Relaxed structures from a DFT study of an ordered monolayer of the amine C6H7N (R-NH2 → RNH2*, R = phenyl) on bare Ti(0001)

They can include metastable forms, forms that only their symmetry keeps from distorting, and reference structures, such as a clean host or a free molecule. Many lattices were held, and may come from another functional. Learned potentials proposed many of the starting structures, and made any amorphous part.

A slab (12 C, 14 H, 2 N and 24 Ti atoms), relaxed in rev-vdW-DF2 with the first 12 atoms held:
52
Lattice="-1.4638 7.6061 0 -5.8552 0 0 0 0 30" pbc="T T F"
Ti -5.855 1.69 1
Ti -2.928 1.69 1
Ti -4.391 4.226 1
Ti -1.464 4.226 1
Ti -5.855 6.761 1
Ti -2.928 6.761 1
Ti -4.391 0.845 3.313
Ti -1.464 0.845 3.313
Ti -5.855 3.381 3.313
Ti -2.928 3.381 3.313
Ti -4.391 5.916 3.313
Ti -1.464 5.916 3.313
Ti -4.366 4.289 5.649
Ti -5.949 6.794 5.626
Ti -2.934 1.634 5.651
Ti -5.856 1.732 5.688
Ti -1.316 4.228 5.678
Ti -3.009 6.786 5.708
Ti -2.791 3.4 7.729
Ti -4.335 0.764 7.83
Ti -4.619 5.842 7.863
Ti -1.586 5.873 7.86
Ti -1.387 0.936 7.955
Ti -5.57 3.262 8.129
C -6.405 5.041 9.541
C -1.437 2.681 9.578
C -1.801 4.176 9.579
N -2.467 1.638 9.736
H -3.414 2.075 9.658
H -6.63 6.133 9.773
C -5.153 4.575 10.075
C -6.046 2.278 10.216
H -4.366 5.303 10.333
H -2.443 4.427 10.447
C -5.024 3.22 10.469
H -5.967 1.262 10.623
H -2.415 1.155 10.66
H -4.149 2.921 11.053
H -2.955 5.643 11.962
H -4.765 7.248 12.209
N -2.637 0.384 12.445
C -2.417 6.248 12.698
H -3.122 1.085 13.007
H -6.717 4.786 12.969
C -2.927 7.505 13.056
C -1.243 5.766 13.274
C -0.761 0.675 13.992
C -6.415 6.527 14.227
H -1.145 1.66 14.277
C -5.449 0.181 14.577
H -5.504 6.146 14.694
H -4.931 0.783 15.328

A slab (12 C, 14 H, 2 N and 24 Ti atoms), relaxed in rev-vdW-DF2 with the first 12 atoms held:
52
Lattice="-1.4638 7.6061 0 -5.8552 0 0 0 0 30" pbc="T T F"
Ti -5.855 1.69 1
Ti -2.928 1.69 1
Ti -4.391 4.226 1
Ti -1.464 4.226 1
Ti -5.855 6.761 1
Ti -2.928 6.761 1
Ti -4.391 0.845 3.313
Ti -1.464 0.845 3.313
Ti -5.855 3.381 3.313
Ti -2.928 3.381 3.313
Ti -4.391 5.916 3.313
Ti -1.464 5.916 3.313
Ti -5.728 1.771 5.641
Ti -3.01 1.777 5.556
Ti -2.927 6.622 5.561
Ti -1.377 4.198 5.748
Ti -4.46 4.283 5.656
Ti -5.824 6.917 5.812
Ti -1.555 0.836 7.478
Ti -2.938 3.373 7.801
Ti -4.316 5.851 7.898
Ti -5.774 3.232 8.021
Ti -1.473 6.111 7.967
Ti -4.518 0.839 8.771
C -1.535 2.181 9.298
C -2.977 7.155 9.341
C -2.302 0.867 9.429
H -2.218 2.981 9.718
H -3.686 6.373 9.769
C -6.085 2.126 10.051
C -1.726 7.217 10.152
N -3.218 0.869 10.515
H -5.788 3.036 10.604
C -5.744 0.884 10.686
H -1.503 6.345 10.779
H -3.181 4.333 11.022
H -3.238 0.019 11.107
H -3.223 1.722 11.082
H -5.329 5.387 11.099
H -5.207 0.911 11.634
N -5.167 5.77 12.041
C -3.158 4.392 12.118
H -1.352 3.23 12.321
H -6.052 5.874 12.541
C -2.134 3.786 12.849
C -4.175 5.103 12.778
C -2.101 3.88 14.243
C -4.144 5.19 14.18
H -4.933 5.741 14.701
H -1.298 3.405 14.81
C -3.115 4.584 14.9
H -3.108 4.663 15.989

A slab (12 C, 14 H, 2 N and 24 Ti atoms), relaxed in rev-vdW-DF2 with the first 12 atoms held:
52
Lattice="-1.4638 7.6061 0 -5.8552 0 0 0 0 30" pbc="T T F"
Ti -5.855 1.69 1
Ti -2.928 1.69 1
Ti -4.391 4.226 1
Ti -1.464 4.226 1
Ti -5.855 6.761 1
Ti -2.928 6.761 1
Ti -4.391 0.845 3.313
Ti -1.464 0.845 3.313
Ti -5.855 3.381 3.313
Ti -2.928 3.381 3.313
Ti -4.391 5.916 3.313
Ti -1.464 5.916 3.313
Ti -5.88 6.757 5.543
Ti -2.881 1.665 5.627
Ti -5.911 1.772 5.718
Ti -4.377 4.167 5.705
Ti -1.416 4.263 5.678
Ti -2.889 6.827 5.667
Ti -4.398 0.76 7.792
Ti -2.904 3.328 7.823
Ti -4.522 5.971 7.875
Ti -1.468 0.864 7.953
Ti -1.439 5.961 7.991
Ti -5.947 3.46 8.167
C -5.593 0.012 9.607
C -4.577 7.568 9.555
C -5.839 5.447 9.819
C -4.326 0.805 9.852
H -2.23 0.505 9.955
H -0.578 0.592 10.041
C -4.535 6.115 9.958
C -1.241 6.179 10.042
N -5.857 4.035 10.235
H -4.309 1.456 10.74
H -5.01 3.781 10.757
H -0.837 3.796 10.795
H -3.877 5.799 10.782
H -1.903 5.862 10.86
H -2.897 2.478 12.116
H -1.583 0.476 12.191
N -2.111 3.085 12.355
C -0.849 1.043 12.772
H -2.436 3.918 12.845
C -1.044 2.419 12.977
H -6.886 6.952 13.083
C -5.576 0.409 13.291
C -5.957 3.135 13.737
H -6.106 4.206 13.91
C -4.639 1.12 14.045
C -4.847 2.484 14.274
H -3.759 0.619 14.456
H -4.136 3.048 14.883

A slab (12 C, 14 H, 2 N and 28 Ti atoms), relaxed in rev-vdW-DF2 with the first 14 atoms held:
56
Lattice="5.8552 5.0707 0 -7.319 2.5354 0 0 0 30" pbc="T T F"
Ti -2.928 1.69 1
Ti 0 1.69 1
Ti -4.391 4.226 1
Ti -1.464 4.226 1
Ti 1.464 4.226 1
Ti 4.391 4.226 1
Ti 0 6.761 1
Ti -1.464 0.845 3.313
Ti -5.855 3.381 3.313
Ti -2.928 3.381 3.313
Ti 0 3.381 3.313
Ti 2.928 3.381 3.313
Ti -1.464 5.916 3.313
Ti 1.464 5.916 3.313
Ti -3.002 1.706 5.57
Ti 0.075 1.794 5.615
Ti 4.394 4.067 5.623
Ti -4.457 4.203 5.687
Ti -1.405 4.241 5.731
Ti 1.466 4.246 5.721
Ti -0.122 6.843 5.747
Ti -1.451 0.848 7.597
Ti -2.997 3.243 7.834
Ti 3.016 3.414 7.932
Ti 1.541 5.964 7.862
Ti -0.084 3.351 8.016
Ti -5.982 3.508 7.996
Ti -1.54 5.966 7.988
C 3.093 5.224 9.341
C -0.233 0.155 9.426
C -1.513 2.346 9.415
C -2.854 1.654 9.586
C 4.35 4.408 9.607
C -0.192 1.65 9.669
H 2.171 4.696 9.727
N -1.377 3.734 9.876
H -2.297 4.219 9.948
H -0.827 7.259 9.921
H -3.363 1.937 10.526
H 4.337 3.852 10.561
H 0.218 1.931 10.665
H -0.959 3.788 10.823
H 2.047 2.297 11.939
H 2.737 3.827 12.077
N 2.707 2.88 12.451
H -4.157 2.814 12.749
C -3.377 4.832 12.716
H -2.294 6.709 12.794
C -3.264 3.436 12.866
C -2.222 5.621 12.89
C -2.037 2.852 13.172
C -0.998 5.025 13.193
H -1.976 1.766 13.289
C -0.889 3.637 13.332
H -0.117 5.658 13.334
H 0.071 3.182 13.588

A slab (12 C, 14 H, 2 N and 28 Ti atoms), relaxed in rev-vdW-DF2 with the first 14 atoms held:
56
Lattice="5.8552 5.0707 0 -7.319 2.5354 0 0 0 30" pbc="T T F"
Ti -2.928 1.69 1
Ti 0 1.69 1
Ti -4.391 4.226 1
Ti -1.464 4.226 1
Ti 1.464 4.226 1
Ti 4.391 4.226 1
Ti 0 6.761 1
Ti -1.464 0.845 3.313
Ti -5.855 3.381 3.313
Ti -2.928 3.381 3.313
Ti 0 3.381 3.313
Ti 2.928 3.381 3.313
Ti -1.464 5.916 3.313
Ti 1.464 5.916 3.313
Ti -1.457 4.023 5.62
Ti 4.292 4.278 5.591
Ti 0.086 6.808 5.636
Ti 0.053 1.672 5.654
Ti 1.438 4.322 5.741
Ti -4.344 4.396 5.694
Ti -3.063 1.732 5.798
Ti -1.484 5.874 7.569
Ti -1.357 0.839 7.859
Ti -5.766 3.34 7.86
Ti 0.061 3.401 7.869
Ti -2.998 3.555 7.899
Ti 2.991 3.592 8.004
Ti 1.202 5.976 8.326
C -0.012 0.148 9.447
C -2.279 5.321 9.441
C -0.717 5.022 9.505
C 4.681 4.256 9.587
N -0.483 1.49 9.832
C -5.914 2.292 9.88
H -0.596 3.995 9.908
H 0.336 2.098 10.035
H -2.827 4.664 10.141
C 0.17 5.961 10.216
H 4.085 4.457 10.502
H -5.453 3.017 10.566
H -1.103 1.491 10.66
H 0.644 5.677 11.168
N -3.417 3.235 12.255
H -4.25 2.667 12.389
H -3.564 4.227 12.419
H -1.138 4.578 12.552
C -2.204 2.694 12.653
C -1.059 3.506 12.76
H 2.899 5.738 12.796
C -2.075 1.31 12.888
C 0.168 2.95 13.113
H 1.043 3.601 13.2
C -0.842 0.767 13.252
C 0.288 1.58 13.37
H 5.09 4.765 13.445
H 1.244 1.155 13.682

A slab (12 C, 14 H, 2 N and 28 Ti atoms), relaxed in rev-vdW-DF2 with the first 14 atoms held:
56
Lattice="5.8552 5.0707 0 -7.319 2.5354 0 0 0 30" pbc="T T F"
Ti -2.928 1.69 1
Ti 0 1.69 1
Ti -4.391 4.226 1
Ti -1.464 4.226 1
Ti 1.464 4.226 1
Ti 4.391 4.226 1
Ti 0 6.761 1
Ti -1.464 0.845 3.313
Ti -5.855 3.381 3.313
Ti -2.928 3.381 3.313
Ti 0 3.381 3.313
Ti 2.928 3.381 3.313
Ti -1.464 5.916 3.313
Ti 1.464 5.916 3.313
Ti 0.126 1.783 5.538
Ti 4.411 4.132 5.524
Ti 1.498 4.313 5.644
Ti -3.122 1.699 5.715
Ti -4.315 4.182 5.739
Ti -0.075 6.669 5.653
Ti -1.556 4.024 5.832
Ti -1.402 0.823 7.609
Ti 0.149 3.356 7.829
Ti 2.946 3.46 7.773
Ti -5.925 3.273 7.938
Ti -1.593 5.905 8.03
Ti -3.002 3.061 8.203
Ti 1.132 5.941 8.28
C -0.209 1.593 9.435
C 4.294 4.573 9.464
C -1.605 1.025 9.657
H -0.177 2.662 9.783
H 3.325 4.144 9.846
C -0.536 7.014 9.797
C 1.002 0.887 9.985
H -2.548 4.564 10.141
C -1.853 6.351 10.068
N 0.621 6.251 10.34
H -4.131 4.014 10.389
N -3.137 3.749 10.478
H -2.13 1.352 10.564
H -4.622 1.736 10.947
H 0.302 5.426 10.86
H 1.375 1.264 10.952
H -1.973 6.043 11.124
H -0.658 3.584 11.423
C -2.775 3.391 11.804
C -1.419 3.345 12.17
H -4.804 3.161 12.545
C -3.739 3.077 12.778
C -1.038 2.969 13.456
H 0.024 2.938 13.713
C -3.35 2.691 14.063
C -2.001 2.628 14.41
H -4.118 2.45 14.801
H -1.702 2.325 15.415

A slab (28 Ti atoms), relaxed in rev-vdW-DF2 with the first 14 atoms held:
28
Lattice="5.8552 5.0707 0 -7.319 2.5354 0 0 0 30" pbc="T T F"
Ti -2.928 1.69 1
Ti 0 1.69 1
Ti -4.391 4.226 1
Ti -1.464 4.226 1
Ti 1.464 4.226 1
Ti 4.391 4.226 1
Ti 0 6.761 1
Ti -1.464 0.845 3.313
Ti -5.855 3.381 3.313
Ti -2.928 3.381 3.313
Ti 0 3.381 3.313
Ti 2.928 3.381 3.313
Ti -1.464 5.916 3.313
Ti 1.464 5.916 3.313
Ti -2.91 1.69 5.696
Ti 0.02 1.696 5.695
Ti -4.398 4.208 5.696
Ti -1.445 4.232 5.701
Ti 1.466 4.226 5.694
Ti 4.39 4.206 5.697
Ti -0.015 6.78 5.698
Ti -1.448 0.835 7.828
Ti -2.922 3.389 7.837
Ti 0.005 3.377 7.849
Ti 2.923 3.371 7.839
Ti 1.46 5.925 7.822
Ti -5.853 3.384 7.867
Ti -1.461 5.917 7.854

A slab (6 C, 7 H, 1 N and 16 Ti atoms), relaxed in rev-vdW-DF2 with the first 8 atoms held:
30
Lattice="5.8552 0 0 -2.9276 5.0707 0 0 0 30" pbc="T T F"
Ti 0 1.69 1
Ti 2.928 1.69 1
Ti -1.464 4.226 1
Ti 1.464 4.226 1
Ti 1.464 0.845 3.313
Ti 4.391 0.845 3.313
Ti 0 3.381 3.313
Ti 2.928 3.381 3.313
Ti 0.029 1.62 5.613
Ti 1.497 4.267 5.567
Ti -1.539 4.242 5.662
Ti 2.881 1.642 5.791
Ti 0.046 3.381 7.641
Ti 4.525 0.867 7.894
Ti 2.829 3.396 7.971
Ti 1.53 0.579 8.356
C 1.006 3.309 9.454
C 0.371 4.685 9.53
C 0.017 2.164 9.658
H 4.129 0.332 9.789
H 0.591 1.225 9.933
N 2.312 3.149 10.057
H 2.704 3.982 10.508
C -0.741 4.847 10.509
H 2.405 2.359 10.698
C -0.773 2.406 10.893
H 2.238 0.676 11.145
C -1.083 3.672 11.293
H 4.804 1.551 11.523
H -1.62 3.823 12.237

A slab (6 C, 7 H, 1 N and 16 Ti atoms), relaxed in rev-vdW-DF2 with the first 8 atoms held:
30
Lattice="-5.8552 0 0 0 -5.0707 0 0 0 30" pbc="T T F"
Ti -2.928 -3.381 1
Ti 0 -3.381 1
Ti -4.391 -0.845 1
Ti -1.464 -0.845 1
Ti -4.391 -4.226 3.313
Ti -1.464 -4.226 3.313
Ti -2.928 -1.69 3.313
Ti 0 -1.69 3.313
Ti -1.54 -0.802 5.65
Ti -0.064 -3.453 5.666
Ti -2.832 -3.379 5.693
Ti -4.407 -0.954 5.682
Ti -4.312 -4.134 7.804
Ti -0.051 -1.732 7.796
Ti -2.928 -1.658 7.907
Ti -1.369 -4.259 8.149
C -3.581 -0.388 9.622
C -4.445 -1.639 9.736
H -5.54 -1.291 9.666
H -4.235 -4.53 9.768
N -1.519 -4.308 10.323
C -2.404 -0.371 10.497
H -1.959 -3.444 10.696
H -0.641 -4.455 10.833
C -4.299 -2.388 10.98
H -5.092 -3.088 11.259
C -2.238 -1.237 11.562
C -3.244 -2.209 11.845
H -1.367 -1.132 12.217
H -3.18 -2.8 12.762

A slab (6 C, 7 H, 1 N and 16 Ti atoms), relaxed in rev-vdW-DF2 with the first 8 atoms held:
30
Lattice="5.8552 0 0 -2.9276 5.0707 0 0 0 30" pbc="T T F"
Ti 0 1.69 1
Ti 2.928 1.69 1
Ti -1.464 4.226 1
Ti 1.464 4.226 1
Ti 1.464 0.845 3.313
Ti 4.391 0.845 3.313
Ti 0 3.381 3.313
Ti 2.928 3.381 3.313
Ti -1.476 4.19 5.6
Ti 2.978 1.572 5.702
Ti -0.094 1.719 5.664
Ti 1.55 4.263 5.725
Ti 1.295 0.858 7.757
Ti 3.003 3.217 7.868
Ti 0.052 3.539 7.859
Ti 4.485 0.824 8.166
C 1.615 2.451 9.402
H 1.177 0.34 9.734
C 0.638 1.347 9.769
N 3.039 2.183 9.826
C 1.157 3.86 9.756
H 2.047 4.524 9.894
H 3.094 1.232 10.214
H 3.438 2.809 10.549
C 0.238 3.928 10.894
C -0.113 1.507 10.982
H 0.065 4.893 11.384
H 5.375 0.636 11.531
C -0.31 2.799 11.499
H -0.898 2.927 12.414

A slab (6 C, 7 H, 1 N and 16 Ti atoms), relaxed in rev-vdW-DF2 with the first 8 atoms held:
30
Lattice="5.8552 0 0 -2.9276 5.0707 0 0 0 30" pbc="T T F"
Ti 0 1.69 1
Ti 2.928 1.69 1
Ti -1.464 4.226 1
Ti 1.464 4.226 1
Ti 1.464 0.845 3.313
Ti 4.391 0.845 3.313
Ti 0 3.381 3.313
Ti 2.928 3.381 3.313
Ti 0.046 1.63 5.614
Ti -1.501 4.303 5.621
Ti 1.483 4.222 5.665
Ti 3.058 1.76 5.757
Ti -0.112 3.321 7.734
Ti 1.543 0.9 7.933
Ti 4.478 0.772 7.996
Ti 2.912 3.47 8.016
C 0.036 1.932 9.541
C 1.362 2.647 9.489
C 0.12 4.91 9.482
C -1.224 2.708 9.616
C -1.199 4.184 9.552
C 1.423 4.158 9.707
H 3.031 0.682 10.191
H -0.015 1.089 10.246
H 2.036 2.178 10.224
H -1.916 4.658 10.223
H 3.911 2.289 10.328
N 1.937 4.519 11.059
H 2.579 3.8 11.41
H 1.158 4.549 11.73
